First-principles data

## AlB<sub>4</sub>N<sub>3</sub>As<sub>2</sub> (space group Cm, monoclinic)
r2SCAN results
calculated lowest direct band-gap energy E<sub>dir</sub>: 1.686 eV